{"formula": "YGa4AlN6", "sg": "P3m1", "xc": "SevenNet-l3i5 (machine-learned potential)", "average volume per atom [Å³ per atom]": 13}